Simulation summary

## SiMeCl3 adsorbed on hydroxylated monoclinic ZrO2(-111), with 4.5 bridging OH per nm², coverage 0.75 per nm², intact
r2SCAN+rVV10 results
remark: not checked against measurements; partly dissociated, with a bond stretched by over 18%; at best metastable, as a reacted form is lower in r2SCAN+rVV10; a bond of the surface opens
Ead (negative values indicate attraction to the surface): -1.81 eV

## trisilylamine adsorbed on amorphous SiO2 with 4.1 OH per nm², adsorbed without dissociation, 0.69/nm²
HSE06-D3//r2SCAN+rVV10 results
remark: the same calculation in r2SCAN+rVV10 missed its lab check; one small patch, and a learned potential made the glass; the surface is metastable, as it has a lower form
Ead (negative values indicate attraction to the surface): -0.92 eV

## Co(EtCp)2 adsorbed on Si-terminated CoSi2(111)
rev-vdW-DF2 results
remark: this method missed its lab check
adsorption energy, with more negative values meaning stronger binding: -1.85 eV
formation energy referenced to solid Co and gas-phase CH4 and H2: 12.69 eV

## Ru(EtCp)2 adsorbed on fluorinated monoclinic HfO2(-111), with 18.3 F per nm², adsorbed without dissociation, 0.76/nm²
HSE06-D3//r2SCAN+rVV10 results
remark: not checked against measurements; the surface is metastable, as it has a lower form; a bond of the surface opens
Ead (negative values indicate attraction to the surface): -0.89 eV

## Zr(OiPr)4 adsorbed on hydroxylated α-Al2O3(0001), with 15.3 bridging OH per nm², coverage 0.73 per nm², intact
HSE06-D3//r2SCAN+rVV10 results
remark: not checked against measurements; counts from the monomer, though the vapour can be largely dimers
Ead (negative values indicate attraction to the surface): -2.20 eV

## RuCp2 adsorbed on Ru(0001) precovered with 7.5 H per nm², 1.59 nm² cell
optB88-vdW//rev-vdW-DF2 results
remark: the same calculation in rev-vdW-DF2 missed its lab check on clean surfaces
adsorption energy, with more negative values meaning stronger binding: -1.02 eV
change in adsorption energy relative to the clean surface (positive = weaker binding): 0.07 eV

## SiHMe3 adsorbed on Ge(100)-(2×1), with one Cl on each dimer atom, adsorbed without dissociation, 0.78/nm²
HSE06-D3//r2SCAN+rVV10 results
remark: not checked against measurements
Ead (negative values indicate attraction to the surface): -0.31 eV

## O2 adsorbed on Al/Ir-terminated IrAl(110)
r2SCAN+rVV10//rev-vdW-DF2 results
remark: the same calculation in rev-vdW-DF2 missed its lab check; some starts fell apart, so it may be short-lived
adsorption energy, with more negative values meaning stronger binding: -1.20 eV
formation energy relative to H2O(g) and H2(g): 3.77 eV

## HCl on CsCl-type RuSi(110) terminated by both Ru and Si
r2SCAN+rVV10//rev-vdW-DF2 results
remark: the same calculation in rev-vdW-DF2 missed its lab check
adsorption energy, with more negative values meaning stronger binding: -0.33 eV

## Ti(OMe)4 adsorbed on TiN(111), with a full layer of NH in the places of the next N, adsorbed without dissociation, 1.08/nm²
rev-vdW-DF2 results
remark: not checked against measurements; an idealized termination; counts from the monomer, though the vapour can be largely dimers
Ead (negative values indicate attraction to the surface): -0.60 eV

## atomic S adsorbed on Si0.5Ge0.5(100)-(2×1), with one H on each dimer atom, adsorbate density 0.82 nm^-2
ωB97M-V//r2SCAN+rVV10 results
remark: not checked against measurements; one random arrangement of the alloy; a bond of the surface opens
Ead (negative values indicate attraction to the surface): -4.22 eV

## benzaldehyde adsorbed on β-Si3N4(0001) with 6.0 F and 6.0 NH per nm², coverage 0.67 per nm², intact
ωB97M-V//r2SCAN+rVV10 results
remark: not checked against measurements
Ead (negative values indicate attraction to the surface): -0.63 eV

## HfCp(NMe2)3 adsorbed on 4H-SiC(0001), with one OH on each top Si atom, coverage 1.02 per nm², intact
r2SCAN+rVV10 results
remark: not checked against measurements; an idealized termination
Ead (negative values indicate attraction to the surface): -0.80 eV

## tricarbonyl(2,3-dimethylbutadiene)ruthenium adsorbed on Si(100)-(2×1), with one H on each dimer atom, adsorbed without dissociation, 0.85/nm²
ωB97M-V//r2SCAN+rVV10 results
remark: not checked against measurements
Ead (negative values indicate attraction to the surface): -0.68 eV

## AlH2(EtCp) adsorbed on Al-terminated RuAl(100)
RPBE//rev-vdW-DF2 results
remark: the same calculation in rev-vdW-DF2 missed its lab check
adsorption energy, with more negative values meaning stronger binding: -1.50 eV
formation energy referenced to solid Al and gas-phase CH4 and H2: 7.15 eV

## BI3 adsorbate on Mo(110)
optB88-vdW//rev-vdW-DF2 results
remark: the same calculation in rev-vdW-DF2 missed its lab check; some starts fell apart, so it may be short-lived
adsorption energy, with more negative values meaning stronger binding: -1.49 eV
energy of formation from HI(g), BH3(g) and H2(g): -3.18 eV

## SiClI3 adsorbed on Si-terminated tetragonal MoSi2(112)
rev-vdW-DF2 results
remark: this method missed its lab check; an adsorbate has partly split
adsorption energy, with more negative values meaning stronger binding: -1.98 eV
formation energy ΔEf with respect to gaseous HCl, SiH4, HI and H2: -4.73 eV

## MeSH adsorbed on bare monoclinic WO3(001), adsorbed without dissociation, 0.92/nm²
HSE06-D3//r2SCAN+rVV10 results
remark: not checked against measurements
Ead (negative values indicate attraction to the surface): -1.08 eV

## SiH4 adsorbed on a freestanding MoS2 monolayer with one S vacancy per 16 top-layer S sites, adsorbed without dissociation, 0.72/nm²
r2SCAN+rVV10 results
remark: not checked against measurements
Ead (negative values indicate attraction to the surface): -0.18 eV

## Bi(NMe2)3 adsorbed on bare Cu(111), adsorbed without dissociation, 0.67/nm²
rev-vdW-DF2 results
remark: the same calculation in r2SCAN+rVV10 missed its lab check; partly dissociated, with a bond stretched by over 18%; at best metastable, as a reacted form is lower in r2SCAN+rVV10
Ead (negative values indicate attraction to the surface): -1.97 eV

## SiH2(NHtBu)2 adsorbed on bare Co(0001), adsorbed without dissociation, 0.68/nm²
r2SCAN+rVV10 results
remark: this method missed its lab check; at best metastable, as a reacted form is lower in r2SCAN+rVV10
Ead (negative values indicate attraction to the surface): -2.96 eV

## AlMe3 adsorbed on the bare (110) surface of RuO2, adsorbed without dissociation, 0.85/nm²
r2SCAN+rVV10 results
remark: this method missed its lab check; the slab's magnetism is unchecked; the slab's magnetism is probably much exaggerated; counts from the monomer, though the vapour can be largely dimers; at best metastable, as a reacted form is lower in r2SCAN+rVV10
Ead (negative values indicate attraction to the surface): -2.63 eV

## CH2CHOH adsorbed on Pt(111)
RPBE//rev-vdW-DF2 results
remark: the same calculation in rev-vdW-DF2 missed its lab check
adsorption energy, with more negative values meaning stronger binding: -0.59 eV
energy of formation from CH4(g), H2O(g) and H2(g): 2.57 eV

## Al/Ni-terminated NiAl(110) with adsorbed Al(C2H5)Cl2
optB88-vdW//rev-vdW-DF2 results
remark: the same calculation in rev-vdW-DF2 missed its lab check
adsorption energy, with more negative values meaning stronger binding: -1.70 eV
E_form using solid Al and CH4, HCl and H2 gases as references: -2.70 eV

## CH3I adsorbate on W(110)
RPBE//rev-vdW-DF2 results
remark: the same calculation in rev-vdW-DF2 missed its lab check
adsorption energy, with more negative values meaning stronger binding: -0.53 eV
energy of formation from CH4(g), HI(g) and H2(g): 0.20 eV

## Al(CH3)3 adsorbed on Al-terminated θ-CuAl2(001) precovered with 6.8 CH3 per nm², 1.46 nm² cell
r2SCAN+rVV10//rev-vdW-DF2 results
remark: the same calculation in rev-vdW-DF2 missed its lab check on clean surfaces; the surface itself rearranges
adsorption energy, with more negative values meaning stronger binding: -0.56 eV

## SiH2I2/β-Ga2O3(010) adsorption system, bare surface, adsorbed without dissociation, 0.73/nm²
rev-vdW-DF2//r2SCAN+rVV10 results
remark: not checked against measurements; partly dissociated, with a bond stretched by over 18%; the surface is metastable, as it has a lower form; at best metastable, as a reacted form is lower in r2SCAN+rVV10
Ead (negative values indicate attraction to the surface): -1.65 eV

## O adatom on clean GaN(10-10), adsorbate density 1.01 nm^-2
HSE06-D3//r2SCAN+rVV10 results
remark: not checked against measurements
Ead (negative values indicate attraction to the surface): -3.14 eV
adsorption energy relative to ½ O2: -0.42 eV

## adsorbed CH3CH2CH3 species on the N-terminated (10-11) facet of ε-phase TaN
r2SCAN+rVV10//rev-vdW-DF2 results
remark: the same calculation in rev-vdW-DF2 missed its lab check
adsorption energy, with more negative values meaning stronger binding: -0.81 eV
formation energy relative to CH4(g) and H2(g): 0.70 eV

## Al/Co-terminated CoAl(110) with adsorbed HN(CH3)2
optB88-vdW//rev-vdW-DF2 results
remark: the same calculation in rev-vdW-DF2 missed its lab check
adsorption energy, with more negative values meaning stronger binding: -1.10 eV
energy of formation from CH4(g), NH3(g) and H2(g): 0.78 eV

## Al(CH3CH(CH2)CH3)2(Me-amd) adsorbate on the (Al,Sc)-terminated Al3Sc(111) slab, Me-amd: N,N'-dimethylacetamidinate
r2SCAN+rVV10//rev-vdW-DF2 results
remark: the same calculation in rev-vdW-DF2 missed its lab check
adsorption energy, with more negative values meaning stronger binding: -1.61 eV
E_form using solid Al and CH4, NH3 and H2 gases as references: 8.04 eV

## pyridine adsorbed on bare β-Mo2N(001), adsorbed without dissociation, 0.69/nm²
rev-vdW-DF2 results
remark: the same calculation in r2SCAN+rVV10 missed its lab check; the surface is metastable, as it has a lower form
Ead (negative values indicate attraction to the surface): -2.72 eV